First-principles data

| Formula | Symmetry | System | Method | Remark | Result |
|---|---|---|---|---|---|
| NaHF2 | I4/mcm | Mg substituting for Na, 1 in 8 | BLYP+D3 | - | calculated widest band gap in the vicinity of the Fermi level 6.497 eV; calculated occupied-unoccupied gap 0.000 eV |
| TiNiSi2 (titanium nickel silicide) | P4/mmm | neutral nickel vacancy, 32-site supercell | DFT (PBEsol) | - | average outward breathing displacement of the defect's nearest neighbours -0.005 Å; greatest distance moved by any host atom 0.284 Å |
| Ni2Si (nickel silicide) | Pnma | neutral nickel on the silicon site, 24-site supercell | DFT (PBEsol) | - | DOS within ~0.4 eV of E_F 0.565 states/eV per atom |
| ordered Hg0.5Zn0.5S0.5Se0.5 | R3m | - | DFT (PBEsol) | - | cell length a 4.047 Å; c-axis length 80.41 Å |
| ordered In0.75Ga0.25Se0.75S0.25 | P3m1 | selenium-site antimony (site 2 of 3), (0001) biaxial strain ε_∥ = -1.5% (ordered-cell indexing), 8.33% Sb | PBE+D3(BJ) | - | cell length a 3.867 Å; c-axis length 16.53 Å; doped-site bond distance d_avg, averaged over the 3 nearest neighbours 2.591 Å; relative change in volume per atom -0.428 % |
| In5PSb4 | R3m | Si substituting for Sb (site 4 of 4), 1 in 12 | DFT (PBEsol) | doubtful: it relaxed to a cell whose proportions differ from the given one's by over 8% | DOS within ~0.4 eV of E_F 0.137 states/eV per atom |
| rhombohedral Cr2Se3 | R-3 | neutral selenium interstitial, 30-site supercell | HSE06 hybrid DFT | - | net spin magnetic moment per cell 36 μ_B; largest on-site spin moment 3.347 μ_B |
| NiPt3Ge2Si2 | Pm | - | PET-OMat-S (machine-learned potential) | - | Voigt–Reuss–Hill shear modulus 53.68 GPa; Young's modulus E in the Hill approximation 143.7 GPa; highest phonon frequency at q = 0 for the cell used in the calculation 411.6 cm-1; energy relative to the composition-weighted average of Ni2GeSi and Pt2GeSi in their P21/m forms -6.560 meV per atom |
| GeSiO4 | C2221 | - | DFT (PBE) | - | electron effective mass 0.54 m_e |
| ordered Hf0.5Zr0.5O2(110) surface | I4_1/a | film thickness 3.6 Å | RPBE | - | calculated band gap 3.73 eV |
| ordered Sb2Se1.5Te1.5 | Pm | free-standing 2D crystal, 2 layers thick | r²SCAN+D4 | doubtful | IP 5.31 eV |
| intermetallic BaCu(10-10) surface | P6_3/mmc | film thickness 7.7 Å | MACE-MPA-0 (machine-learned potential) | - | E_surf 0.46 J/m² |
| L11 CuPt | R-3m | - | DFT (PBEsol) | - | ⟨v_F⟩ 7.187 10⁵ m/s |
| γ-Y2Si2O7 | P21/c | - | revTPSS | doubtful: it includes the strain energy of another functional's geometry | formation energy -3.28 eV atom⁻¹ |
| TaNbSe8 | P422 | (110) surface, 12.5 Å film | DFT (PBEsol) | - | E_surf 0.17 J/m² |
| ordered W0.5Mo0.5O3 | Pmn2_1 | - | rev-vdW-DF2 | - | cell length a 3.739 Å; lattice parameter b 14.19 Å; c-axis length 3.842 Å |
| ordered Ta0.5Nb0.5P(010) surface | Imm2 | film thickness 8.4 Å | r2SCAN meta-GGA | - | work function φ 4.82 eV |
| Tl8SeS4Te3 | Cmm2 | - | DFT (PBEsol) | - | cell length a 6.973 Å; lattice parameter b 11.45 Å; c-axis length 11.26 Å |
| ordered Hf0.5Ti0.5Cl4 | P-1 | - | rev-vdW-DF2 | - | formation energy -1.93 eV atom⁻¹ |
| alpha′-Ag3In | Pm-3m | (111) surface, 12.2 Å film | PW91 | - | calculated band gap 0.00 eV |
| AlB2-type MoB2 | - | - | r²SCAN+SOC | - | DOS within ~0.2 eV of E_F 0.476 states/eV per atom; ⟨v_F⟩ 6.667 10⁵ m/s |
| ordered Cd0.5Zn0.5Se | R3m | cadmium-site gold, 1-in-7 replacement | DFT (PBE) | - | cell length a 4.182 Å; c-axis length 20.88 Å; doped-site bond distance d_avg, averaged over the 4 nearest neighbours 2.591 Å; relative change in volume per atom -1.003 % |
| SnPbGe2Se3S | Cm | - | PET-OMat-S (machine-learned potential) | doubtful: it includes the strain energy of another functional's geometry | energy relative to the composition-weighted average of SnPbGe2Se4 and SnPbGe2S4 in their Pm forms 9.494 meV per atom |
| Hg3AsSe3SI | P6_3mc | free-standing 2D crystal, 2 layers thick | HSE06@PBE | - | calculated band gap 2.08 eV |